* Na2Ni(SO4)2·4H2O (P2_1/c, No. 14): r2SCAN+U depth of the other spin channel's band edge below the valence band maximum 0.07 eV, absolute difference between majority- and minority-spin CBM energies 0.94 eV
* BaCuTiSe3 (Cmcm): r2SCAN depth of the other spin channel's band edge below the valence band maximum 0.27 eV, absolute difference between majority- and minority-spin CBM energies 0.52 eV